Within r²SCAN+D3(BJ), tetragonal O₃SnSr (I4/mcm, No. 140) (-3.6% uniaxial strain along [110]) (remark: doubtful) is found to have a mh* (harmonic average over directions) of 1.458 m0.
Pb₅S₄Se (I4/m, No. 87) was studied in MGGAC, where its mh* (harmonic average over directions) equals 0.138 m0.
Within DFT (r2SCAN), Bi₂NiRuTi₂ (I-42d, No. 122) (-0.8% biaxial strain in the (001) plane) is found to have a mh* (harmonic average over directions) of 0.672 m0, an energy relative to the unstrained structure of 1.725 meV atom⁻¹ and an avg. in-plane stress (+ = tension) of -1.804 GPa.
Ag₂CaSe₄Sn (I-42m, No. 121) was studied in DFT (r2SCAN) (remark: doubtful), where its mh* (harmonic average over directions) equals 0.399 m0.
C₆H₁₄Cl₂N₂O₂Zn (P-1, No. 2) was studied in rVV10 (remark: doubtful), where its mh* (harmonic average over directions) equals 4.964 m0.
Within DFT (LDA), Ag4SiGeS6 (Cm) (at 2 GPa) is found to have a mh* (harmonic average over directions) of 0.887 m0.
C16H11BrO (P21/c) was studied in r²SCAN+D3(BJ) (remark: doubtful: the cell isn't fully relaxed), where its mh* (harmonic average over directions) equals 4.588 m0.
Al₃Ga₅Se₅Te₃ (P3m1, No. 156) was studied in rev-vdW-DF2, where its mh* (harmonic average over directions) equals 0.297 m0.
tetragonal CaO₃Ti perovskite (+1.6% uniaxial strain along [100]) was studied in DFT (r2SCAN) (remark: doubtful), where its mh* (harmonic average over directions) equals 1.890 m0.
Within DFT (PBEsol), MgHg2ZnTe4 (Pmm2) (-1% uniaxial strain along [001]) is found to have a mh* (harmonic average over directions) of 0.086 m0, an energy relative to the unstrained structure of 0.260 meV atom⁻¹ and a longitudinal stress in uniaxial tension (+) or compression (−) of -0.243 GPa.
Within DFT (PBEsol), ClGdO₄Sb₂ (P4/mmm, No. 123) is found to have a mh* (harmonic average over directions) of 0.756 m0.
Within DFT (r2SCAN), Cs2MnF2Cl4 (I4/mmm) (remark: doubtful) is found to have a mh* (harmonic average over directions) of 1.525 m0.
ZrSi5N8 (F-43m) (on the lattice of GeSi5N8) was studied in DFT (PBEsol), where its mh* (harmonic average over directions) equals 1.477 m0.
Within vdW-DF2, AlO (Imm2) (-3% biaxial strain in the (010) plane) is found to have a mh* (harmonic average over directions) of 1.610 m0, an energy relative to the unstrained structure of 19.20 meV atom⁻¹ and an avg. in-plane stress (+ = tension) of -6.668 GPa.
Kr (Fm-3m, No. 225) (at 4 GPa) was studied in rSCAN (remark: doubtful), where its mh* (harmonic average over directions) equals 1.204 m0.
Ca3SeTe2 (P-3m1) (on the lattice of Ca3STe2) was studied in DFT (LDA), where its mh* (harmonic average over directions) equals 0.325 m0.
Within DFT (r2SCAN), Ag₃SSe₃Ta (R3m, No. 160) is found to have a mh* (harmonic average over directions) of 0.693 m0.
Within r²SCAN+D3(BJ), alpha-CF₄ (at 0.5 GPa) (remark: doubtful) is found to have a mh* (harmonic average over directions) of 7.524 m0.
Within rVV10, C₁₈H₁₆Cl₂N₄O₂Te₂ (P-1, No. 2) is found to have a mh* (harmonic average over directions) of 2.125 m0, a Hill shear modulus of 5.94 GPa, a polycrystalline Young's modulus (Hill) of 15.38 GPa and a νH of 0.295.
Within DFT (PBEsol), HfO₈P₂Sr (P-3m1, No. 164) is found to have a mh* (harmonic average over directions) of 2.123 m0.
Within DFT (PBEsol), Mg₃PbS₆Zn₂ (P1, No. 1) (on the lattice of Mg3HgZn2S6) is found to have a mh* (harmonic average over directions) of 0.961 m0.
Within LAK, N (Immm, No. 71) (remark: doubtful) is found to have a mh* (harmonic average over directions) of 5.551 m0.
Within hybrid DFT (HSE06), O₅Sc₂Sr₂ (P4/mmm, No. 123) (-2% uniaxial strain along [100]) (remark: doubtful) is found to have a mh* (harmonic average over directions) of 1.124 m0.
Ca₃In₂O₆ (I4/mmm, No. 139) was studied in DFT (LDA), where its mh* (harmonic average over directions) equals 0.907 m0.
PbAg2GeO4 (I222) was studied in SCAN, where its mh* (harmonic average over directions) equals 0.878 m0.
Within hybrid DFT (HSE06), AuCrS2 (P2/c) (remark: not the ground state) is found to have a mh* (harmonic average over directions) of 0.467 m0 and a largest local magnetic moment (spin contribution) of 2.970 μB.
Within DFT (r2SCAN), Zn2MoO4 (C2/c) is found to have a mh* (harmonic average over directions) of 0.370 m0.
F₆PbSr (R-3, No. 148) was studied in DFT (r2SCAN) (remark: doubtful: two programs disagree under PBEsol), where its mh* (harmonic average over directions) equals 3.852 m0 and its νH equals 0.303.
As₃Be₄Cs (P4/mmm, No. 123) (-3% uniaxial strain along [001]) was studied in mBEEF, where its mh* (harmonic average over directions) equals 0.284 m0, its energy relative to the unstrained structure equals 3.991 meV atom⁻¹ and its longitudinal stress in uniaxial tension (+) or compression (−) equals -2.193 GPa.
Within DFT (PBEsol), La₂SSe₂ (C2/m, No. 12) (remark: doubtful) is found to have a mh* (harmonic average over directions) of 1.410 m0.
Within r²SCAN+D3(BJ), C₂H₅O₃Re (P2₁/c, No. 14) (at 1.5 GPa) (remark: doubtful) is found to have a mh* (harmonic average over directions) of 5.686 m0.
Within DFT (PBEsol), GaInLi₂Se₂Te₂ (C2, No. 5) is found to have a mh* (harmonic average over directions) of 0.372 m0, a Hill shear modulus of 13.28 GPa, a polycrystalline Young's modulus (Hill) of 34.98 GPa, a νH of 0.317 and a polycrystalline longitudinal sound velocity of 3.277 km/s.